[transition-state theory on rev-vdW-DF2//r²SCAN+rVV10 (no better than guessing on published processes)] bare Ru(0001) versus amorphous Si2N2O with 1.7 NH2, 3.4 OH and 3.4 NH per nm², initial uptake of bis(ethylcyclopentadienyl)ruthenium with no inhibitor, P_prec = 10 Pa (remark: this method missed its lab check on sticking probabilities; first steps on ideal surfaces, not a film's selectivity; one patch of a glass that a learned potential made; the slab has a lower form; this approach missed its lab check on selectivity; uptake on Ru(0001) may be too high; uptake on Si2N2O may be too high): log10 of the ratio of the uptake rate on Ru(0001) to that on Si2N2O at 150 °C = 23.8, log10 of the ratio of the uptake rate on Ru(0001) to that on Si2N2O at 250 °C = 19.1, log10 of the ratio of the uptake rate on Ru(0001) to that on Si2N2O at 350 °C = 16.1